Calculated properties

We ran RPBE//r2SCAN+rVV10 on the reaction Sn(OCH3)3* + F* + Si(CH3)3(OCH3)(g) → Sn(OCH3)4* + SiF(CH3)3(g) at a top Sn atom (originally bonded to 5 O and 1 F) on fluorinated (110) surface of rutile SnO₂ bearing 9.3 F atoms per nm² (1.29 nm² cell) (remark: not checked against measurements; a state may be metastable; sensitive to the slab's thickness) and found that its reaction energy of the ligand's uptake is 0.04 eV.
We ran RPBE//r2SCAN+rVV10 on the reaction Al* + F* + NH3(g) → Al(NH2)* + HF(g) at a top Al atom (originally bonded to 6 F) on α-AlF₃(011̄2) at its sixfold-coordinated site (1.92 nm² cell) (remark: not checked against measurements) and found that its reaction energy of the ligand's uptake is 0.59 eV.
We ran rev-vdW-DF2//r2SCAN+rVV10 on the reaction PbBr* + F* + HBr(g) → PbBr2* + HF(g) at a top Pb atom (originally bonded to 7 F) on β-PbF2(111) (1.35 nm² cell) (remark: not checked against measurements; may include a rearrangement of the surface) and found that its reaction energy of the ligand's uptake is -0.30 eV.
When the reaction Al(dmae)* + F* + Hdmae(g) → Al(dmae)2* + HF(g) (dmae = 2-dimethylaminoethoxide) at a top Al atom (originally bonded to 3 F and 3 O) on fluorinated α-Al₂O₃(0001), θ(F) = 10.2 nm⁻² (in a rebuilt form of the surface, 1.37 nm² cell) is calculated with rev-vdW-DF2//r2SCAN+rVV10 (remark: not checked against measurements; the surface has many rebuilt forms, and lower ones may exist), the reaction energy of the ligand's uptake is -0.34 eV.
When the reaction Pd* + Cl* + Hhfac(g) → Pd(hfac)* + HCl(g) at a top Pd atom (originally bonded to 4 Cl) on (110)-oriented α-PdCl₂ (1.55 nm² cell) is calculated with HSE06-D3(BJ)//r2SCAN+rVV10 (remark: not checked against measurements), the reaction energy of the ligand's uptake is 1.48 eV.
We ran r2SCAN+rVV10 on the reaction Sc* + F* + Htfac(g) → Sc(tfac)* + HF(g) (tfac = trifluoroacetylacetonate) at a top Sc atom (originally bonded to 5 F) on ScF₃(100) at its fivefold site (1.62 nm² cell) (remark: not checked against measurements; includes a rearrangement of the surface) and found that its reaction energy of the ligand's uptake is -1.10 eV.
We ran r2SCAN+rVV10 on the reaction Ca* + CH3OH(g) → Ca(OCH3)* + H* (on O) at a top Ca atom (originally bonded to 5 O) on clean CaO(100) (1.37 nm² cell) (remark: not checked against measurements) and found that its reaction energy of the ligand's uptake is -1.12 eV.
When the reaction La(tfac)2* + Cl* + Htfac(g) → La(tfac)3* + HCl(g) (tfac = trifluoroacetylacetonate) at a top La atom (originally bonded to 8 Cl) on LaCl₃(101̄0) slab (1.96 nm² cell) is calculated with RPBE//r2SCAN+rVV10 (remark: not checked against measurements), the reaction energy of the ligand's uptake is 0.98 eV.
When the reaction HfH2* + F* + SiH4(g) → HfH3* + SiH3F(g) at a top Hf atom (originally bonded to 6 F) on HfF₄(1̄11) slab (1.78 nm² cell) is calculated with HSE06-D3(BJ)//r2SCAN+rVV10 (remark: not checked against measurements), the reaction energy of the ligand's uptake is 0.79 eV.
We ran rev-vdW-DF2//r2SCAN+rVV10 on the reaction Cd* + F* + Hacac(g) → Cd(acac)* + HF(g) at a top Cd atom (originally bonded to 7 F) on CdF₂(111) slab (1.50 nm² cell) (remark: not checked against measurements) and found that its reaction energy of the ligand's uptake is 0.18 eV.
When the reaction Ni(Me2amd)* + F* + H(Me2amd)(g) → Ni(Me2amd)2* + HF(g) (Me2amd = N,N'-dimethylacetamidinate) at a top Ni atom (originally bonded to 5 F) on NiF₂(110) slab (1.20 nm² cell) is calculated with r2SCAN+rVV10 (remark: not checked against measurements; crowded by its periodic images), the reaction energy of the ligand's uptake is 1.11 eV.
We ran HSE06-D3(BJ)//r2SCAN+rVV10 on the reaction Zr(NMe2)3* + F* + HNMe2(g) → Zr(NMe2)4* + HF(g) at a top Zr atom (originally bonded to 6 F; already out on the surface, 6.4 Å from its lattice site) on fluorinated monoclinic ZrO2(-111), with 18.0 F per nm² (in a rebuilt form of the surface, 1.33 nm² cell) (remark: not checked against measurements; includes a rearrangement of the surface; the surface has many rebuilt forms, and lower ones may exist; the surface is metastable, as it has a lower form) and found that its reaction energy of the ligand's uptake is 0.81 eV.
When the reaction ZnBr* + F* + HBr(g) → ZnBr2* + HF(g) at the added Zn atom (originally bonded to 5 F) on ZnF₂(110) with an extra ZnF₂ formula unit (1.65 nm² cell) is calculated with HSE06-D3(BJ)//r2SCAN+rVV10 (remark: not checked against measurements), the reaction energy of the ligand's uptake is -0.60 eV.
We ran HSE06-D3(BJ)//r2SCAN+rVV10 on the reaction Zr(acnac)2* + F* + Hacnac(g) → Zr(acnac)3* + HF(g) (acnac = 4-iminopent-2-en-2-olate) at the added Zr atom (originally bonded to 6 F) on β-ZrF₄(100) with one added ZrF₄ unit (1.54 nm² cell) (remark: not checked against measurements; a state may be metastable) and found that its reaction energy of the ligand's uptake is 0.26 eV.
We ran ωB97M-V//r2SCAN+rVV10 on the reaction Ga(OiPr)* + F* + iPrOH(g) → Ga(OiPr)2* + HF(g) at a top Ga atom (originally bonded to 5 F) on GaF₃(011̄2) at its fivefold site (2.01 nm² cell) (remark: not checked against measurements; a state may be metastable) and found that its reaction energy of the ligand's uptake is 0.32 eV.
When the reaction Sn* + en(g) → Sn(en)* (en = ethylenediamine) at a top Sn atom (originally bonded to 6 F) on SnF₄(001) slab (1.65 nm² cell) is calculated with ωB97M-V//r2SCAN+rVV10 (remark: not checked against measurements), the reaction energy of the ligand's uptake is -2.59 eV.
When the reaction Y* + TMEDA(g) → Y(TMEDA)* (TMEDA = tetramethylethylenediamine) at a top Y atom (originally bonded to 3 O and 3 F) on fluorinated bixbyite Y₂O₃(111), F areal density 3.1 × 10¹⁴ cm⁻² (1.94 nm² cell) is calculated with HSE06-D3(BJ)//r2SCAN+rVV10 (remark: not checked against measurements), the reaction energy of the ligand's uptake is -1.14 eV.
We ran r2SCAN+rVV10 on the reaction In* + F* + Hacnac(g) → In(acnac)* + HF(g) (acnac = 4-iminopent-2-en-2-olate) at a top In atom (originally bonded to 6 F) on InF₃(011̄2) slab (1.17 nm² cell) (remark: not checked against measurements) and found that its reaction energy of the ligand's uptake is -0.46 eV.
When the reaction GaCl3(CH3CN)* + CH3CN(g) → GaCl3(CH3CN)2* at a top Ga atom (originally bonded to 3 O) on β-Ga₂O₃ (010), clean surface (1.37 nm² cell) is calculated with r2SCAN+rVV10 (remark: not checked against measurements; a state may be metastable; the surface is metastable, as it has a lower form), the reaction energy of the ligand's uptake is -0.67 eV.
We ran HSE06-D3(BJ)//r2SCAN+rVV10 on the reaction LaCl3(NH3)* + NH3(g) → LaCl3(NH3)2* at a top La atom (originally bonded to 6 O) on hexagonal La₂O₃(0001) with no adsorbed species (1.20 nm² cell) (remark: not checked against measurements; a state may be metastable) and found that its reaction energy of the ligand's uptake is -0.42 eV.
We ran rev-vdW-DF2//r2SCAN+rVV10 on the reaction Cu* + Cl* + Htfac(g) → Cu(tfac)* + HCl(g) (tfac = trifluoroacetylacetonate) at a top Cu atom (originally bonded to 4 Cl) on CuCl₂(001) slab (1.67 nm² cell) (remark: not checked against measurements; a lower magnetic state may exist; its electronic state is in doubt) and found that its reaction energy of the ligand's uptake is 1.19 eV.